Q: What does r²SCAN+rVV10 give for the band of the O-H stretch of OH bonded to Hf and Si (one mode per cell) at the reacting site before the step Hf-O-H* + GaMe3 → Hf-O-GaMe2* + CH4 (earlier: HfCl4 binds at O-H and loses Cl as HCl, then H2O replaces the grafted group's Cl with OH, releasing HCl (three times)) on α-cristobalite SiO2(101) surface with 4.9 single silanol groups per nm² (1.6 nm² cell) (remark: not checked against measurements)?
A: The infrared intensity I_⊥ (per cell, field perpendicular to the surface plane) is 14 km/mol.